Q: What does DD-r²SCAN give for vanadium (V, which isn't a vacancy) on Hf's site in monoclinic HfO2 (P21/c) (net spin 2 μB at charge -1 and 3 μB at charge -2) (remark: the host also self-traps holes; such values missed their lab check)?
A: The emission linewidth at 0 K for hole capture by the -2 charge state is 0.54 eV.

Q: What does hybrid DFT (HSE06) give for the point defect S_N in beta-silicon nitride (P63/m) (3-coordinate N site, mean N–Si bond length 1.74 Å, spin-only moments 0 μB (charge -1) and 1 μB (charge -2), charge -1 in a higher-lying local minimum) (remark: it has rearranged away from the named sites; one charge is never the lowest (negative U); such values missed their lab check)?
A: The emission linewidth at 0 K for hole capture by the -2 charge state is 0.48 eV.